Computed values

At the WC level, ScCo3B2 [P6/mmm] (+3% uniaxial strain along [11-20]) shows a D(E) averaged from about 0.2 eV below to about 0.2 eV above EF of 0.529 states/eV per atom.

At the DFT-r2SCAN level, B19 TiPd [#51] ([001]–[100] shear strain: +2.25%) shows a D(E) averaged from about 0.2 eV below to about 0.2 eV above EF of 1.045 states/eV per atom, an average band velocity magnitude at EF of 3.226 10⁵ m/s, an E_strain of 0.720 meV/atom and a shear stress component of 0.752 GPa.

According to DFT-r2SCAN, CaMgZn2Ga [#119] has a D(E) averaged from about 0.2 eV below to about 0.2 eV above EF of 0.447 states/eV per atom.

According to DFT-PBEsol, InSnSb2 [#166] (remark: doubtful) has a D(E) averaged from about 0.2 eV below to about 0.2 eV above EF of 0.514 states/eV per atom.

At the r²SCAN+D3(BJ) level, ordered InSbSe0.5S0.5Te2 [#10] shows a D(E) averaged from about 0.2 eV below to about 0.2 eV above EF of 0.319 states/eV per atom.

According to DFT-r2SCAN, Ti3Ga5 [#47] has a D(E) averaged from about 0.2 eV below to about 0.2 eV above EF of 0.465 states/eV per atom.

According to optB88-vdW, 1T-NbTe2 [P-3m1] has a D(E) averaged from about 0.2 eV below to about 0.2 eV above EF of 0.722 states/eV per atom and an average band velocity magnitude at EF of 3.925 10⁵ m/s.

According to DFT-PBEsol, CrRh4 [#87] (under uniaxial strain of -1% in the [100] direction) has a D(E) averaged from about 0.2 eV below to about 0.2 eV above EF of 1.130 states/eV per atom, a spin polarisation near the Fermi level of 9.90 %, a largest on-site spin moment of 1.508 μ_B, an E_strain of 1.416 meV/atom and an applied uniaxial stress (σ > 0 for tension) of -3.447 GPa.

According to HISS+SOC, In3Te4 [R-3m] (+1.5% uniaxial strain along [1-100]) has a D(E) averaged from about 0.2 eV below to about 0.2 eV above EF of 0.172 states/eV per atom.

According to DFT-PBEsol, HfTi3CN3 [Pm-3m] has a D(E) averaged from about 0.2 eV below to about 0.2 eV above EF of 0.339 states/eV per atom, an isotropic shear modulus μ (Hill approximation) of 204.2 GPa, a Hill-averaged Young's modulus of 494.9 GPa, a second-order elastic constant C11 of 638.2 GPa, a second-order elastic constant C12 of 110.3 GPa and a second-order elastic constant C44 of 171.9 GPa.

According to DFT-r2SCAN, MgSc2N [#166] has a D(E) averaged from about 0.2 eV below to about 0.2 eV above EF of 0.645 states/eV per atom, an average band velocity magnitude at EF of 2.717 10⁵ m/s, a polarization-averaged intraband plasma energy of 3.056 eV, an intraband plasma energy for polarisation parallel to the basal plane of 3.433 eV, an intraband plasma frequency ωp (E ∥ c) of 2.109 eV and a ρ × λ (directional average) of 16.85 10⁻¹⁶ Ω m².

According to DFT-PBEsol, Cu3BiS4 [#121] (at the lattice parameters of Cu3SbS4) has a D(E) averaged from about 0.2 eV below to about 0.2 eV above EF of 0.572 states/eV per atom.

At the DFT-PBEsol level, CaLaPrZn [#139] shows a D(E) averaged from about 0.2 eV below to about 0.2 eV above EF of 2.935 states/eV per atom, a spin polarisation near the Fermi level of 70.11 % and a largest on-site spin moment of 2.233 μ_B.

At the optB88-vdW level, ordered ZnS0.25Se0.5Te0.25 [#160] shows a D(E) averaged from about 0.2 eV below to about 0.2 eV above EF of 0.203 states/eV per atom.

At the SOGGA level, RhPdCuAl [#216] (at p = 3 GPa) shows a D(E) averaged from about 0.2 eV below to about 0.2 eV above EF of 0.288 states/eV per atom and an average band velocity magnitude at EF of 6.063 10⁵ m/s.

At the optB86b-vdW level, Mn2FeAl3 [#123] shows a D(E) averaged from about 0.2 eV below to about 0.2 eV above EF of 0.731 states/eV per atom, a spin polarisation near the Fermi level of -44.27 % and a largest on-site spin moment of 2.004 μ_B.